First-principles data

amorphous SiO2 with 4.1 × 10¹⁴ F atoms/cm², etch step (*O)SiF3 + ClF3(g) → *OClF2 + SiF4(g) (ClF3 breaking the last Si-O back bond; once the site has reacted with 1 HF), Si site with initial Si-F bond lengths of 1.56, 1.57 and 1.57 Å and Si-O of 1.61 Å, cleavage of the 1.61 Å bond, 1.45 nm² surface cell by r2SCAN+rVV10 (remark: one edge is a state of the slab's back; one patch of a glass that a learned potential made; one site of one small amorphous model; the surface is metastable, as it has a lower form) => slab HOMO energy vs. vacuum before the reaction step -8.87 eV, lowest unoccupied level of the slab relative to the vacuum level before reaction -2.41 eV
slab model of the orthorhombic Pbcn HfO2 (001) surface (free-standing, 8 cation layers), Miller indices referred to a 4.9 × 5.7 × 5.2 Å cell, clean surface by one-shot HSE06 on r2SCAN+rVV10 orbitals and geometries (remark: not checked against measurements; the k-mesh can miss a band edge) => electron affinity from the bulk CBM, averaged over both surfaces 1.82 eV
reactant complex of the gas-phase reaction CoCp(CO) + Si(OH)2(OSiH3)2 → CoH(OSi(OH)(OSiH3)2)Cp(CO), triplet; second reactant: a molecular model of a geminal silanol; surface modeled: silica by PW6B95-D3(BJ)//ωB97X-D3(BJ) (remark: not checked against measurements) => H − H(separated reactants) at 298 K -44.6 kJ/mol
bare monoclinic WO3(001), ordered monolayer of the carboxylic acid C12H24O3 (R-COOH → RCOO* + H*, R = 11-hydroxyundecyl, H* on a surface anion), 3.69 molecules per nm², 2 per cell by optB88-vdW on rev-vdW-DF2 geometries (remark: not checked against measurements; protons moved, so the layer isn't quite the equation's product) => per-molecule reaction energy ΔEr (from the uncoated surface and gaseous reactant, ΔEr < 0 favorable) -2.73 eV
gaseous InCl2(OPh)⁺, doublet, cation of: dichloro(phenoxo)indium by ωB97X-D3(BJ) => zero-point vibrational energy (ZPVE) 2.639 eV
gaseous 4-NCC6H4NH2, name: 4-aminobenzonitrile by binary-encounter-Bethe (BEB) theory on Hartree-Fock orbitals with an ωB97M-V threshold (remark: not checked against measurements) => electron ionization (EI) cross-section peak energy 79 eV
aqueous [Co(C2H3O2)2(H2O)4], octahedral, quartet, ligand bound by 2 carboxyl O; ligand, in any protonation state: acetate by B3LYP-D4/C-PCM with 12 explicit outer waters => average Co–O bond distance for coordinated carboxy groups 2.127 Å, average Co–Ow bond distance 2.141 Å, number of hydrogen bonds donated to outer-sphere water molecules 6, number of hydrogen bonds accepted from outer-sphere water molecules 8
neutral Cu atom interacting with a neutral Hg atom in vacuum, lowest state found, positive when the dipole vector (− to +) points toward Hg by scalar-relativistic r2SCAN => electric dipole moment μ(r = 0.8 Å) 0.86 D, electric dipole moment μ(r = 0.9 Å) 1.50 D, electric dipole moment μ(r = 1 Å) -0.31 D, electric dipole moment μ(r = 1.1 Å) 1.07 D, electric dipole moment μ(r = 1.2 Å) 0.03 D, electric dipole moment μ(r = 1.3 Å) 0.86 D
gaseous AlHBr2, name: dibromohydridoaluminium by r2SCAN-D4//ωB97X-D3(BJ) (remark: this method's mean absolute error is over its lab check's limit) => vertical ionization energy 10.44 eV
the gas-phase reaction YI2 → YI + I by a collision-limit estimate on ωB97M-V//PBE0-D3(BJ) (remark: not checked against measurements) => log₁₀ of the upper-bound high-pressure-limit rate coefficient in s⁻¹ at 200 °C -21.4, log₁₀ of the upper-bound high-pressure-limit rate coefficient in s⁻¹ at 300 °C -15.1, log₁₀ of the upper-bound high-pressure-limit rate coefficient in s⁻¹ at 400 °C -10.6
one N atom replacing one O atom in amorphous In-Ga-Zn oxide (In:Ga:Zn atomic ratio 2:3:1), O site, first coordination shell in the undefected structure: 2 Ga (1.84, 1.87 Å) + 1 In (2.07 Å) by HSE06 (relaxed in HSE06) (remark: a learned potential made the glass; not checked against measurements, and a related check on crystals missed; one site in one model; the glass itself moved as HSE06 relaxed it) => (1+/0) donor level below the conduction band 1.73 eV, (0/1-) acceptor level below the conduction band 1.12 eV, (1+/1-) transition level above the valence band 1.32 eV, (1+/0) donor level above the valence band 1.02 eV, (0/1-) acceptor level above the valence band 1.63 eV
homogeneous gas-phase silylation step Nb(CH3)3Cl2 + Si2H6 → Nb(SiH3)(CH3)3Cl + SiH3Cl by PW6B95-D3(BJ)//ωB97X-D3(BJ) (remark: not checked against measurements) => enthalpy of reaction at 298 K 68.7 kJ/mol